MnCoPtGa in F-43m, (110) face, 8.4 Å slab by HSE06 → magnetic moment per atom 1.45 μB/atom
FrTl₂Cl₃ in I4/mmm, (100) face, 4.7 Å slab by PBEsol → CBM depth below vacuum 1.78 eV
TaS₄ in C2/c, Se_{S} center (site 4 of 4), substituted fraction x = 1/32 by LDA (remark: doubtful: it includes the strain energy of another functional's geometry) → substitution energy 0.65 eV
B27-TiB, F_{B} center, substituted fraction x = 1/16 by r²SCAN+SOC (remark: doubtful: it includes the strain energy of another functional's geometry) → substitution energy -0.47 eV
MgHfO₃ in R-3, neutral Mg_{Hf} center, calculated in a cell of 70 atoms by DD-r²SCANH → computed widest gap in the density of states around EF 5.266 eV, net magnetic moment of the simulation cell (spin only) 2 Bohr magnetons, maximum local spin moment 0.467 Bohr magnetons
Pd₂Ni₂Zn₃ in R-3m by PBEsol → cell volume per atom 12.7 Å³/atom
CoPdNi₁₀ in Imm2, neutral Pd_{Ni} center (site 2 of 7), calculated in a cell of 36 atoms by r²SCAN+rVV10 → near-Fermi-level density of states (DOS, window half-width ≈ 0.4 eV) 1.267 states/eV per atom, spin polarization ratio near the Fermi energy -76.53 %, net magnetic moment of the simulation cell (spin only) 28.24 Bohr magnetons, maximum local spin moment 2.058 Bohr magnetons
CoPS in P2₁/c by r2SCAN → computed direct band gap 1.031 eV
Ag₅F₃Br₂ in C2/m by SevenNet-l3i5 (machine-learned potential) (remark: doubtful: it relaxed to a cell whose proportions differ from the given one's by over 8%) → cell volume per atom 19.3 Å³/atom
SrAuBi in F-43m, (110) face, 10.0 Å slab by LDA → CBM depth below vacuum 2.84 eV
Hf₃Zr₂N₄ in C2/m, (110) face, 9.0 Å slab by PBEsol → surface energy 2.84 J/m2
SrSnS₂ in P2₁/m, (100) face, 4.2 Å slab by HSE06 → surface energy 0.40 J/m2